Within r2SCAN, a nanosheet of Ge₂TeSe (remark: doubtful: it includes the strain energy of another functional's geometry) is found to have a formation enthalpy of -0.03 eV/atom.